crystal  symmetry  case  theory  remark  surface energy [J/m²]  experimental value
Er3Mn2Co7  R-3m  (10-10) facet  r2SCAN meta-GGA  -  1.92  -
VCrC2  P4/mmm  (110) facet  GGA-PBEsol  -  1.33  -
BaIr3Ga2  P6/mmm  (10-10) facet  r2SCAN meta-GGA  -  1.53  -
CuCd2GaSe4  I-42m  (001) facet  r2SCAN+rVV10  -  0.66  -
Mg2Sn2AsP3  C2  (310) facet  r2SCAN+rVV10  may be polar  0.96  -
EuMg2Ag  Cmcm  (010) facet  r2SCAN meta-GGA  -  0.71  -
MgTi3N  Pm-3m  (100) facet  r2SCAN meta-GGA  -  1.80  -
ZnAl4As4Se  R3m  (0001) surface  r2SCAN meta-GGA  may be polar  1.02  -
Hf2ZnAl3  P63/mmc  (11-22) facet  r2SCAN meta-GGA  -  1.89  -
anti-ThCr2Si2-type La2BiO2  -  (102) facet  r2SCAN meta-GGA  -  0.72  -
AgZn2O(BO3)  P21/c  (100) facet  r2SCAN meta-GGA  -  0.58  -
Li2CuP  P63/mmc  (0001) facet  r2SCAN meta-GGA  -  0.45  -
Ru5Ir3  Pmm2  (021) facet  r2SCAN meta-GGA  -  3.00  -
Lu2Ag2Sn  P4/mbm  (221) surface  r2SCAN meta-GGA  -  1.13  -
Sr7AgPd24O32  Im-3  (100) surface  r2SCAN meta-GGA  -  1.83  -
Pd5InAs  P4/mmm  (101) facet  r2SCAN meta-GGA  -  1.37  -
Rb2AgNbS4  Fddd  (013) facet  r2SCAN+rVV10  -  0.29  -
Tl3LaO6  P21/m  (10-1) facet  r2SCAN meta-GGA  -  0.89  -
BaZnBi2  I4/mmm  (100) facet  r2SCAN meta-GGA  -  0.45  -
CuHg3Cd8Te12  P1  (10-1) surface  r2SCAN+rVV10  -  0.35  -
Cu8Sn3GeS12  P1  (12-1) facet  r2SCAN meta-GGA  -  0.38  -
Mn4Ru3Ga2  P-1  (01-1) facet  r2SCAN meta-GGA  -  1.81  -
TiAuAl2  P4/mmm  (212) facet  r2SCAN+rVV10  -  2.01  -
Pd5Au7  C2/m  (40-1) surface  RPBE  perhaps lowered by a distortion  0.82  -
La2Cu7Ga3  P2/m  (100) facet  r2SCAN meta-GGA  -  1.32  -
MgZr8  Cmcm  (130) surface  GGA-PBEsol  -  1.66  -
Ni2In-type barium difluoride  -  (11-24) facet  r2SCAN meta-GGA  -  0.39  BaF2 (Fm-3m): surface energy = 0.28 J/m² (single crystal, solid-vapour)
Cd4Te2SeS  I-4  (103) facet  r2SCAN+rVV10  -  0.58  -
monoclinic monocalcium gallate  -  (110) facet  r2SCAN meta-GGA  -  1.18  -
Se2O5  P21/c  (10-1) surface  r2SCAN+rVV10  -  0.19  -
ScNi3Si2  C2/m  (11-3) facet  r2SCAN meta-GGA  -  1.80  -
ZrTiAl  P63/mmc  (10-13) facet  r2SCAN+rVV10  -  2.22  -